At the MACE-MPA-0 (machine-learned potential) level, B2CSe in No. 122 shows a bulk modulus of 202 GPa.

At the GGA-PBEsol level, GaIrNbLi in No. 216 (remark: doubtful) shows an ε∞ (isotropic average) of 24.39 and a direction-averaged n(0) of 4.939.

According to LDA, SnCdAgCuS4 in No. 82 has a cell volume per atom of 21.6 Å^3/atom.

At the MACE-MPA-0 (machine-learned potential) level, Ge3N2O3 in No. 63 shows a lowest Γ-point phonon frequency excluding acoustic modes (imaginary reported as negative) of 52.02 1/cm.

At the HSE level, RbCs2Cl3 in No. 164 shows a computed energy gap of 6.15 eV.

At the GGA-PBEsol level, ScBa2O3F in No. 129 shows a lowest Γ-point phonon frequency excluding acoustic modes (imaginary reported as negative) of 45.20 1/cm, an ε∞ (isotropic average) of 3.946, a direction-averaged n(0) of 1.986 and an extraordinary minus ordinary refractive index of -0.057.

According to GGA-PBEsol, Cd3Zr2 in No. 129 (at the lattice parameters of Zr2Au3) (remark: without LO-TO splitting) has a highest Γ-point phonon frequency of 209 1/cm.

At the PET-MAD-S 1.6 (machine-learned potential) level, Rb3WO3F3 in R3 shows a cell volume per atom of 19.0 Å^3/atom.

According to PET-OMat-S (machine-learned potential), Mo5W2V in No. 139 has a lowest Γ-point phonon frequency excluding acoustic modes (imaginary reported as negative) of 137.1 1/cm.

According to vdW-DF3-opt2, WVNbTi in No. 216 (-0.75% biaxial strain parallel to (001)) (remark: without LO-TO splitting) has a highest Γ-point phonon frequency of 242 1/cm.

According to PET-MAD-S 1.6 (machine-learned potential), CsH2N in No. 8 (+2% biaxial strain parallel to (100)) (remark: doubtful: it relaxed to a cell whose proportions differ from the given one's by over 8%) has a cell volume per atom of 18.2 Å^3/atom.

According to SevenNet-0 (machine-learned potential), Ga2CaSiP2N2 in No. 42 has a Debye temperature from elastic constants of 353.5 K.